ferroelectric NaNO2 (-3.6% biaxial strain in the (100) plane, other dimensions held) was studied in LDA, where its strain energy equals 12.02 meV atom⁻¹ and its direction-averaged in-plane stress σ_ip (positive for tension) equals -4.645 GPa.

Within CHGNet 0.3.0 (machine-learned potential), violarite (FeNi2S4) (+0.75% biaxial strain in the (111) plane) is found to have a strain energy of 0.577 meV atom⁻¹ and a direction-averaged in-plane stress σ_ip (positive for tension) of 0.790 GPa.

Within PET-OMAD-S (machine-learned potential), Sr2Pd5Cd5 [P-6m2, #187] (+2.4% biaxial strain in the (0001) plane) is found to have a strain energy of 8.513 meV atom⁻¹ and a direction-averaged in-plane stress σ_ip (positive for tension) of 2.600 GPa.

AlScTa2O8 [P2] (+1% uniaxial strain along [001]) was studied in SevenNet-l3i5 (machine-learned potential), where its strain energy equals 0.835 meV atom⁻¹ and its tension-positive uniaxial stress equals 2.405 GPa.

CuAu-type In0.5Ga0.5As (+1.5% biaxial strain in the (001) plane, other dimensions held) was studied in r²SCAN, where its strain energy equals 4.871 meV atom⁻¹ and its direction-averaged in-plane stress σ_ip (positive for tension) equals 2.009 GPa.

alpha-WO3 [P4/nmm, #129] (+1.5% shear strain between [001] and [110]) was studied in PET-OMat-S (machine-learned potential), where its strain energy equals 0.933 meV atom⁻¹ and its σ_shear equals 1.046 GPa.

Within PBE, tetragonal KHF2 (+1.5% uniaxial strain along [100], other dimensions held) is found to have a strain energy of 0.060 meV atom⁻¹ and a tension-positive uniaxial stress of 0.653 GPa.

BaAgAs [P6_3/mmc, #194] (-0.75% uniaxial strain along [0001]) was studied in PBE, where its strain energy equals 0.326 meV atom⁻¹ and its tension-positive uniaxial stress equals -0.416 GPa.

Within SevenNet-l3i5 (machine-learned potential), ordered Sn0.25Si0.25Ge0.5 [P-4m2, #115] (+0.75% biaxial strain in the (100) plane) is found to have a strain energy of 0.883 meV atom⁻¹ and a direction-averaged in-plane stress σ_ip (positive for tension) of 0.746 GPa.

ordered W0.5Mo0.5O3 [P4cc, #103] (-0.5% biaxial strain in the (100) plane) was studied in r²SCAN, where its strain energy equals 0.351 meV atom⁻¹ and its direction-averaged in-plane stress σ_ip (positive for tension) equals -0.846 GPa.

Within PBE+D3(BJ), WS2 [P6_3/mmc, #194] (+1% biaxial strain in the (0001) plane) is found to have a strain energy of 3.078 meV atom⁻¹ and a direction-averaged in-plane stress σ_ip (positive for tension) of 2.921 GPa.

Within PBE, YLuO3 [P3m1, #156] (-1% biaxial strain in the (11-20) plane) is found to have a strain energy of 1.771 meV atom⁻¹ and a direction-averaged in-plane stress σ_ip (positive for tension) of -2.004 GPa.